Calculated properties

Crystal & Symmetry & System & Method & Remark & Indium-115 isotropic HFC constant [MHz] & b(¹¹⁵In) (A∥ = a + 2b) [MHz] \\
\hline
bixbyite In2O3 & Ia-3 & complex of a Si substitutional on In and a N substitutional on O, charge +1, spin 1/2, on the In site with 6 O at a mean 2.19 Å, about C1 symmetry, nucleus: In with 1 N at 2.12 Å and 4 O at 2.17 to 2.22 Å, 2.12 Å from the atom with the most spin & hybrid DFT (HSE06) & this charge is never the stable one; the isotropic part lacks core polarization & -260 & -3.58 \\
InGaZnO4 (indium gallium zinc oxide) & P2/m & complex of a missing Ga atom and a Sn substitutional on Ga, Ga and Zn ordered in rows, charge -1, spin 1/2, about C1 symmetry, nucleus: In with 6 O at 2.09 to 2.25 Å, 4.81 Å from the atom with the most spin & r2SCAN on HSE06 geometries & this charge is never the stable one; the isotropic part lacks core polarization & -28.0 & 0.65 \\